First-principles data

crystal  space group  case  functional  result  observed
Cu2PdWTe4  P-42m, no. 111  -  DFT-r2SCAN  ΔHf -0.2 eV/atom  -
ZrTa2Tc3  P4/mmm, no. 123  -  DFT-r2SCAN  net spin moment 0.0 μB/atom  -
NaMgVO4  Cmcm, no. 63  temperature: 300  DFT-r2SCAN  c-axis phonon thermal conductivity κph at T = 300 K (Boltzmann transport equation, r²SCAN meta-GGA) 3.31 W/m·K  -
Sr3SbI3  Pm-3m, no. 221  -  DD-RSH-CAM with spin-orbit coupling  offset of the lowest direct gap above the band gap calculated with DD-RSH-CAM 0.00 eV  -
Li2Hg2Te3  Imm2, no. 44  -  DFT-r2SCAN  density 6.26 g/cc; decomposition energy (negative if stable) 37 meV atom⁻¹; cohesive energy 2.15 eV/atom  -
RuIr3B  P3m1  -  PBEsol, from the Fermi surface  average unscreened plasma frequency 6.95 eV  -
NiAs-type TiSb  -  -  anisotropic Eliashberg theory in PBEsol  superconducting transition temperature from anisotropic Eliashberg theory 0.1 K  -
NaNbSi2O7·3H2O  P1, no. 1  -  DFT-r2SCAN  atomic volume 10 Å^3/atom  -
LiOCN  R3m, no. 160  -  r2SCAN+D4  atomic volume 11 Å^3/atom  -
Suzuki phase Na6CdCl8  -  -  r2SCAN, of the electrons alone, at long wavelengths  refractive index (RI) 1.580; optical anisotropy Δn 0.000  -
HgInGaTe4  I-4, no. 82  -  r2SCAN with spin-orbit coupling  spin-orbit split-off energy ΔSO (r2SCAN) 0.778 eV; VBM spin splitting (r2SCAN) 0.000 meV; αR (VBM, r2SCAN) 0.08 eV Å; conduction-band-edge spin splitting calculated with r²SCAN 2 meV; Rashba parameter at the conduction band minimum (r2SCAN) 0.33 eV Å  -
NbIrSb  F-43m, no. 216  -  DFT-r2SCAN  net spin moment 0.3 μB/atom  -
K3Au3P2  R-3m  -  DFT-r2SCAN  highest hole effective mass in any crystal direction 0.95 m_0; hole density-of-states effective mass 2.23 m_0; splitting between the top two valence bands at the VBM 0.65 eV; minimum splitting between the top two valence bands near the VBM 0.24 eV  -
HgTe  F-43m  -  r2SCAN+rVV10  density 7.84 g/cc; decomposition energy (negative if stable) -157 meV atom⁻¹; cohesive energy 1.78 eV/atom; electronic density of states at the Fermi level N(EF) 0.00 per eV per atom  density 8.17 g/cm³, cohesive energy 1.65 eV per atom
Ti2Al6SiC  R-3m  -  DFT-r2SCAN  net spin moment 0.0 μB/atom  -
Cu2TeBr6  R-3, no. 148  -  r2SCAN+rVV10  ΔHf -0.4 eV/atom  -